Simulation summary

We ran r2SCAN+SOC on the (11$\bar{2}$0) surface plane of trigonal Rb$_{2}$LiRhBr$_{6}$ (space group P$\bar{3}$m1, trigonal) (t$_{film}$ = 7.3 Å) (remark: doubtful: it includes the strain energy of another functional's geometry) and found that its surface energy γ is 0.1 J m-2.
When the (100) surface plane of monoclinic Fe$_{5}$Sn (space group C2/m, monoclinic) (t$_{film}$ = 14.3 Å) is calculated with PBEsol, the surface energy γ is 2.4 J m-2.
We ran LDA on the (100) surface plane of tetragonal Ca$_{2}$Au$_{2}$Zn (space group P4/mbm, tetragonal) (t$_{film}$ = 11.0 Å) (remark: doubtful: it includes the strain energy of another functional's geometry) and found that its surface energy γ is 0.9 J m-2.
We ran optB88-vdW on the (110) surface of LaSc5Rh4 (space group P4/mmm) (9.1 Å film) (remark: doubtful: it includes the strain energy of another functional's geometry) and found that its surface energy γ is 1.5 J m-2.
We ran SOGGA on the (10$\bar{1}$0) surface plane of hexagonal Sc$_{3}$Zn$_{4}$Si$_{2}$ (space group P$\bar{6}$2m, hexagonal) (t$_{film}$ = 16.7 Å) (remark: doubtful: it includes the strain energy of another functional's geometry) and found that its surface energy γ is 1.8 J m-2.
When the (001) surface of CrPd4 (space group I4/m) (7.7 Å film) is calculated with MS1 (remark: not the ground state; doubtful: it includes the strain energy of another functional's geometry), the surface energy γ is 1.7 J m-2.
We ran r2SCAN+rVV10 on the (110) surface of KTaN2 (space group I-42d) (8.2 Å film) and found that its surface energy γ is 2.0 J m-2.
When the (10$\bar{1}$0) surface plane of hexagonal Zr$_{3}$Rh$_{2}$NiGa$_{3}$ (space group P$\bar{6}$2m, hexagonal) (t$_{film}$ = 6.2 Å) is calculated with PBEsol, the surface energy γ is 2.2 J m-2.
When the (100) surface plane of tetragonal Mn$_{3}$Fe (space group I4/mmm, tetragonal) (t$_{film}$ = 8.7 Å) is calculated with MEAM (force field), the surface energy γ is 1.8 J m-2.
We ran PET-OMAD-S (machine-learned potential) on the (110) surface plane of tetragonal ScZrRuGa (space group P4mm, tetragonal) (t$_{film}$ = 11.5 Å) and found that its surface energy γ is 1.7 J m-2.
When the (11$\bar{2}$0) surface plane of hexagonal TaVB$_{4}$ (space group P6/mmm, hexagonal) (t$_{film}$ = 6.1 Å) is calculated with PBEsol, the surface energy γ is 3.1 J m-2.
When the (110) surface of Zr2Ru3PdSi3 (space group Amm2) (7.1 Å film) is calculated with HSE06 (remark: doubtful: it includes the strain energy of another functional's geometry), the surface energy γ is 2.2 J m-2.
We ran PET-OMAD-S (machine-learned potential) on the (110) surface plane of tetragonal Ba$_{4}$SrZn$_{5}$ (space group P4/mmm, tetragonal) (t$_{film}$ = 11.2 Å) and found that its surface energy γ is 0.4 J m-2.
When the (101) surface plane of tetragonal Ca$_{5}$PdAg$_{4}$ (space group P4/mmm, tetragonal) (t$_{film}$ = 10.6 Å) is calculated with optB88-vdW (remark: doubtful: it includes the strain energy of another functional's geometry), the surface energy γ is 0.9 J m-2.
We ran HSE12s+SOC on the (10$\bar{1}$0) surface plane of hexagonal NbAuSe$_{2}$ (space group P6$_{3}$/mmc, hexagonal) (t$_{film}$ = 8.9 Å) (remark: doubtful: it includes the strain energy of another functional's geometry) and found that its surface energy γ is 0.8 J m-2.
We ran LDA on the (11-20) surface of Y2SnC (space group P63/mmc) (5.4 Å film) (remark: doubtful: it includes the strain energy of another functional's geometry) and found that its surface energy γ is 1.4 J m-2.